Calculated properties

formula, space group, case, functional, remark, formation energy [eV per atom], experimental value
SnCdSe₂, P4̄m2, -, LAK, doubtful: it includes the strain energy of another functional's geometry, -0.41, -
LiNb, Pmma, -, r2SCAN, -, 0.49, -
NiMgO₂, R3̄m, -, PBE, doubtful: it includes the strain energy of another functional's geometry, -1.71, -
Bi₂ZrSnBr₂, -, 2D sheet, MS2, doubtful: it includes the strain energy of another functional's geometry, -0.41, -
Si₅C₄Ge, R3m, -, vdW-DF-C09, doubtful: it includes the strain energy of another functional's geometry, -0.01, -
silver sulphide (Ag₂S), Fm3̄m, -, PBE, doubtful: it includes the strain energy of another functional's geometry, 0.03, "Ag2S (β, acanthite, P21/c): formation enthalpy -7.6 kcal/mol, or -0.11 eV/atom"
Zn3WN4, P21, -, MACE-MPA-0 (machine-learned potential), -, -0.16, -
PbCd₂GeO₆, R3, -, PBE+rVV10L, doubtful: it includes the strain energy of another functional's geometry, -1.20, -
Al₃As₂Sb, I4̄m2, -, PBE, -, -0.35, -
Zn₃S₂Se, P3m1, P3m1 atomic arrangement with 33% mixed pairs, r2SCAN, -, -0.92, -
BiSbTe₃, R3m, -, r2SCAN+D3(BJ), doubtful: it includes the strain energy of another functional's geometry, -0.19, -
TaZr2GeO8, P-4m2, -, MACE-MPA-0 (machine-learned potential), -, -2.81, -